First-principles data

With PBEsol, we obtain for MnPd3PtNi3 (P-4m2) (on the lattice of MnFe3PtNi3) (remark: doubtful) a magnetic moment of 0.61 μB per atom.

Calculations on MgIn2 (I4/mmm) (+1.5% uniaxial strain along [110]) with MACE-MPA-0 (machine-learned potential) yield an energy relative to the unstrained cell of 0.374 meV/atom and a uniaxial stress, positive in tension of 0.320 GPa.

With r2SCAN, we obtain for Zn3SnSi2O8 (C2/m) a calculated band gap of 2.45 eV.

With MVS, we obtain for Ca2Co2N3 (C2/m) a magnetic moment of 0.67 μB per atom.

Calculations on InPd4NiSn2 (Amm2) with r2SCAN yield a density of states within about 0.2 eV of the Fermi level of 0.468 states/eV per atom.

Calculations on Pb5MgSeTe5 (P3m1) with GFN1-xTB (tight binding) yield a shear modulus (Hill average) of 25.92 GPa, a Young's modulus (Hill average) of 69.79 GPa, an elastic constant C11 of 103.9 GPa, an elastic constant C12 of 60.02 GPa, an elastic constant C13 of 64.60 GPa and an elastic constant C33 of 96.07 GPa.

With r2SCANh, we obtain for MnZnF4 (Pnc2) (remark: not the ground state) a magnetic moment of 0.83 μB per atom.

Calculations on B1 CdS with LDA yield an energy relative to the P3m1 structure of 14.88 meV/atom.

With HSE06, we obtain for ordered Sr0.5Ca0.5PbS2 (Imma) a calculated band gap of 2.84 eV.

With PBEsol, we obtain for UPd2Al3 (P6/mmm) (remark: not the ground state) a formation energy of -0.52 eV per atom.

With HSE06+D3, we obtain for C4H5ClN2O4 (P21/c) (at 1.5 GPa) a calculated smallest direct gap of 4.817 eV.

Calculations on LaHfBiO6 (P312) with PBEsol yield a static dielectric constant of 19.4.